First-principles data

Task: estimate the PBE+D3(BJ) result for a sheet of SnGe2S3Se3 [P31m] (3 layers).
Answer: energy of cleavage 0.37 J/m²

Task: estimate the revPBE result for bcc indium.
Answer: DOS near EF (about ±0.2 eV) 0.476 states/eV per atom and mean carrier speed at the Fermi energy 14.55 10⁵ m/s

Q: What does MACE-MPA-0 (machine-learned potential) give for the neutral H_i defect in tetragonal Sc2PBr3 [P4/mmm] (relative to the pure elements, supercell of 24 atoms)?
A: The formation enthalpy is -0.69 eV.

Task: estimate the PBE result for the (10-10) facet of wurtzite germanium carbide [P63mc] (hydrogen-terminated film, 16.9 Å thick).
Answer: VBM depth below vacuum 4.33 eV

Q: What does PBEsol give for monoclinic NbW [P21/m]?
A: The DOS near EF (about ±0.2 eV) is 0.661 states/eV per atom.

Q: What does r2SCAN give for tetragonal thorium orthosilicate [I41/amd]?
A: The Voigt–Reuss–Hill shear modulus is 60.44 GPa, the isotropic Young's modulus in the Voigt–Reuss–Hill (VRH) scheme is 162.8 GPa, the elastic constant C11 is 315.7 GPa, the elastic constant C12 is 48.65 GPa, the elastic constant C13 is 126.3 GPa and the elastic constant C33 is 402.2 GPa.

Task: estimate the vdW-DF-C09 result for the (1 1 0) facet of tetragonal HZO [I41/a] (7.1-Å-thick slab).
Answer: EA 2.37 eV

Task: estimate the LDA result for the (0 0 1) facet of tetragonal ScAg2 [I4/mmm] (4.5-Å-thick slab) (remark: doubtful: it includes the strain energy of another functional's geometry).
Answer: surface energy per unit area 1.62 J/m²

Task: estimate the PBE result for the (11-20) facet of rhombohedral ScAlN2 [R-3m] (4.6-Å-thick slab).
Answer: surface energy per unit area 2.89 J/m²

Task: estimate the PBE result for the (10-10) facet of 4H-silicon carbide (hydrogen-terminated film, 8.0 Å thick).
Answer: surface formation energy with respect to the bulk and H2 molecules -0.068 J/m²

Q: What does PBE+D3 give for O substituting for N (next to 1 Ge and 3 Zn) in ZnGeN2 [R3m] (under -0.8% of biaxial strain in the (0001) plane (on the ordered crystal's own axes), 1 in 14) (remark: doubtful: it includes the strain energy of another functional's geometry)?
A: The ΔE_sub is -1.97 eV.

Task: estimate the SevenNet-l3i5+D3(BJ) (machine-learned potential) result for the (1 0 0) facet of orthorhombic BiSbSe3 [Pnma] (5.8-Å-thick slab).
Answer: surface energy per unit area 0.26 J/m²

Task: estimate the PBE0@PBE result for triclinic Au6CdZrSe4S2 [P1].
Answer: calculated bandgap energy 1.65 eV

Task: estimate the PBE result for In substituting for Sn in a sheet of SnTiSe4 (25% In).
Answer: DOS near EF (about ±0.4 eV) 0.328 states/eV per atom

Q: What does PBEsol give for the (0 1 0) facet of orthorhombic Fe3CoPdNi [Amm2] (5.5-Å-thick slab)?
A: The vacuum work function is 4.80 eV.

Q: What does PBEsol give for the (100) surface of TaWO4 [Cmmm] (7.0 Å film)?
A: The surface energy per unit area is 1.51 J/m².